DFT results

La₂O₂Te (space group No. 194); DFT-r2SCAN; rms vibrational amplitude of lanthanum along a single axis at T = 0 K: 0.033 Å; rms vibrational amplitude of oxygen along a single axis at T = 0 K: 0.061 Å; rms vibrational amplitude of tellurium along a single axis at T = 0 K: 0.037 Å